First-principles data

When As1 N1 Sr3 (space group C2/m, #12) is calculated with r²SCAN+rVV10, the hole effective mass at 8 degrees from the direction perpendicular to the ab plane is 0.16 m_e, the hole band mass in a direction inclined at 8° to [100] is 0.58 m_e and the effective mass of holes in the b direction is 0.77 m_e.
When Hf1 O8 P2 Sr1 (space group P-3, #147) is calculated with DFT (r2SCAN), the hole effective mass in the ab plane is 6.0 m_e and the hole effective mass along the c axis is 3.4 m_e.
When Na1 O1 Tl1 (space group Pmmn, #59) is calculated with DFT (r2SCAN), the r2SCAN E_g w/o SOC is 0.74 eV.
We ran DFT (r2SCAN) on Al1 Ga1 V4 (space group P4/mmm, #123) and found that its mean imaginary part of the interband dielectric function from 800 to 2500 nm is 27.